{"formula": "polar orthorhombic hafnium dioxide", "sg": "Pca21, no. 29", "case": "Si substitutional on Hf (SiHf), net magnetization 1 μB (q = +1), 0 μB (q = 0)", "xc": "HSE06", "remark": "from an extrapolated curve; such values missed their lab check", "relaxation energy in charge state +1, from the equilibrium geometry of charge state 0 [eV]": 1.50, "Huang–Rhys factor on the q = +1 potential energy surface, starting from the q = 0 structure": 47}
{"formula": "carbon (C)", "sg": "Fd-3m, no. 227", "case": "Li substitutional (LiC), net magnetization 2 μB (q = -1), 1 μB (q = -2)", "xc": "HISS", "remark": "such values missed their lab check", "relaxation energy in charge state -1, from the equilibrium geometry of charge state -2 [eV]": 0.20, "Huang–Rhys factor on the q = -1 potential energy surface, starting from the q = -2 structure": 2.4, "effective vibrational energy ħΩ of the charge -1 state along the -1/-2 configuration coordinate [meV]": 82, "relaxation energy in charge state -2, from the equilibrium geometry of charge state -1 [eV]": 0.21, "Huang–Rhys factor on the q = -2 potential energy surface, starting from the q = -1 structure": 2.5, "effective vibrational energy ħΩ of the charge -2 state along the -1/-2 configuration coordinate [meV]": 83}
{"formula": "HfZrO4", "sg": "Pc", "case": "vacancy of Hf, net spin 1 μB at charge -1 and 0 μB at charge -2", "xc": "HSE06", "remark": "such values missed their lab check", "relaxation energy in charge state -1, from the equilibrium geometry of charge state -2 [eV]": 1.49, "Huang–Rhys factor on the q = -1 potential energy surface, starting from the q = -2 structure": 36, "effective vibrational energy ħΩ of the charge -1 state along the -1/-2 configuration coordinate [meV]": 37, "relaxation energy in charge state -2, from the equilibrium geometry of charge state -1 [eV]": 1.59, "Huang–Rhys factor on the q = -2 potential energy surface, starting from the q = -1 structure": 36, "effective vibrational energy ħΩ of the charge -2 state along the -1/-2 configuration coordinate [meV]": 40}
{"formula": "4H-carborundum", "sg": "P63mc, no. 186", "case": "vanadium substitutional on Si next to the C vacancy, in the hh configuration (C on h, Si on h), M = 1 μB (q = +2) and 2 μB (q = +1), metastable structure at q = +2", "xc": "r²SCAN", "remark": "one charge would lose its carrier to a band; such values missed their lab check", "relaxation energy in charge state +2, from the equilibrium geometry of charge state +1 [eV]": 0.30, "Huang–Rhys factor on the q = +2 potential energy surface, starting from the q = +1 structure": 5.6, "effective vibrational energy ħΩ of the charge +2 state along the +2/+1 configuration coordinate [meV]": 44, "relaxation energy in charge state +1, from the equilibrium geometry of charge state +2 [eV]": 0.33, "Huang–Rhys factor on the q = +1 potential energy surface, starting from the q = +2 structure": 6.0, "effective vibrational energy ħΩ of the charge +1 state along the +2/+1 configuration coordinate [meV]": 45}
{"formula": "α-Al2O3", "sg": "R-3c", "case": "Si on Al's site next to interstitial H, net spin 1 μB at charge -1 and 0 μB at charge -2, in a metastable form at charge -2", "xc": "r²SCAN", "remark": "such values missed their lab check", "relaxation energy in charge state -1, from the equilibrium geometry of charge state -2 [eV]": 1.71, "Huang–Rhys factor on the q = -1 potential energy surface, starting from the q = -2 structure": 23, "effective vibrational energy ħΩ of the charge -1 state along the -1/-2 configuration coordinate [meV]": 67, "relaxation energy in charge state -2, from the equilibrium geometry of charge state -1 [eV]": 1.56, "Huang–Rhys factor on the q = -2 potential energy surface, starting from the q = -1 structure": 22, "effective vibrational energy ħΩ of the charge -2 state along the -1/-2 configuration coordinate [meV]": 64}